Calculated properties

Compound; Space group; System; Theory; Remark; Result
HfZrAsP; P-6m2; -; PBEsol; -; density of electronic states g(E) within roughly 0.4 eV on either side of the Fermi level 0.269 states/eV per atom
K6O2Se; P-31m; (11-20) surface, 6.9 Å film; r2SCAN+D3(BJ)-ATM; -; E_surf 0.31 J m-2
In8N7As; Pm; -; r2SCAN; -; "cell parameter a 6.317 Å; b-axis length 3.605 Å; c-axis length 11.86 Å"
SrIrIn4; Pmma; Pb substituting for In (next to 2 Ir), substituted fraction x = 1/16; r2SCAN+rVV10; doubtful: it includes the strain energy of another functional's geometry; substitutional energy 0.80 eV
Ti4SiC2Sb; P-6m2; -; PBEsol; -; density of electronic states g(E) within roughly 0.4 eV on either side of the Fermi level 0.506 states/eV per atom
CaInN; -; (100)-oriented slab, thickness ≈ 11 Å, indices referred to the ordered cell; HISS; -; density of electronic states g(E) within roughly 0.2 eV on either side of the Fermi level 0.107 states/eV per atom
Pd2Au2Al; I4/mmm; (101) slab, 8.6 Å thick film; PBEsol; -; density of electronic states g(E) within roughly 0.2 eV on either side of the Fermi level 0.361 states/eV per atom
BaIn2Te4; P4/nbm; neutral In monovacancy (site 1 of 2), 28-atom supercell; HSE06; -; "calculated widest band gap in the vicinity of the Fermi level 0.570 eV; net spin magnetic moment per cell 1 μ_B; largest local spin magnetic moment μ_spin 0.211 μ_B"
Fe4Pd4Ni; I4/mmm; (001) slab, 7.2 Å thick film; HSE06; -; net magnetic moment μ 1.70 μ_B/atom
Rb2K2HgP2; R-3m; Ag substituting for Hg, substituted fraction x = 1/4; r2SCAN; -; "cell parameter a 5.713 Å; c-axis length 28.11 Å; mean dopant–neighbour distance over the 2 closest atoms 2.363 Å; ΔV_atom/V_atom -0.577 %"
alpha-Sr2VO4; -; Sc substituting for vanadium, substituted fraction x = 1/5; r2SCAN; -; "cell parameter a 3.844 Å; c-axis length 12.65 Å; mean dopant–neighbour distance over the 6 closest atoms 2.058 Å; ΔV_atom/V_atom 2.220 %"
RhCoCu2Al6; P3m1; (11-20) surface, 4.1 Å film; HSE03; doubtful; density of electronic states g(E) within roughly 0.2 eV on either side of the Fermi level 0.415 states/eV per atom
Ca2RuIr3Si4; P-4m2; La substituting for Ca, 1 in 8; HSE06; -; density of electronic states g(E) within roughly 0.4 eV on either side of the Fermi level 0.324 states/eV per atom
ZrNbMoIr; F-43m; neutral Zr antisite on the Ir site, 32-atom simulation cell, with respect to the elemental phases; optB88-vdW; doubtful: it includes the strain energy of another functional's geometry; formation energy 2.29 eV
HfTiZn2; Fm-3m; Au substituting for Zn, 1 in 16; PBEsol; -; density of electronic states g(E) within roughly 0.4 eV on either side of the Fermi level 0.688 states/eV per atom
Mg3Ir2RhIn3; P-62m; (10-10) slab, 6.6 Å thick film; LDA; doubtful: it includes the strain energy of another functional's geometry; E_surf 1.55 J m-2